- hafnium oxide (HfO<sub>2</sub>) (Pca2<sub>1</sub>), Mg atom occupying a Hf lattice site, charge -1, spin 1/2, about C1 symmetry, nucleus: Hf with 7 O at 2.02 to 2.26 Å, 2.26 Å from the atom with the most spin: r2SCAN on HSE06 geometries (remark: this charge is never the stable one; the electron may be partly the host's own; the isotropic part lacks core polarization) A<sub>iso</sub>(¹⁷⁷Hf) -15.3 MHz, dipolar ¹⁷⁷Hf hyperfine coupling constant T (A∥ = a<sub>iso</sub> + 2T) -0.61 MHz
- HfZrO4 (Pc), Al on Hf's site next to N on O's site, polar orthorhombic phase, Hf and Zr in alternate (001) planes, charge +3, spin 1/2, on the O site with 2 Hf and 1 Zr at a mean 2.11 Å, about C1 symmetry, nucleus: Hf with 7 O at 2.08 to 2.28 Å, 3.03 Å from the atom with the most spin: HSE06 (remark: the isotropic part lacks core polarization) A<sub>iso</sub>(¹⁷⁷Hf) 4.13 MHz, dipolar ¹⁷⁷Hf hyperfine coupling constant T (A∥ = a<sub>iso</sub> + 2T) 0.68 MHz